1. aminated m-HfO2(001) with 3.8 bridging NH2/nm² and 3.8 bridging OH/nm², F atom (in C5HF6O2; bonded to C; one of 6 alike) of reacted hexafluoroacetylacetone (enol) (split into C5HF6O2 (on Hf) and H (on O)), adsorbate coverage of 0.95 per nm²: r2SCAN+rVV10 (remark: the surface is metastable, as it has a lower form; other products may be lower) bond length d(F-C) 1.34 Å, height h above the top non-H atom of the adsorbate-free slab 5.4 Å